r2SCAN+D3(BJ)-ATM run on LiPTeO6 in Imma, orthorhombic finished: theoretical smallest direct gap = 2.814 eV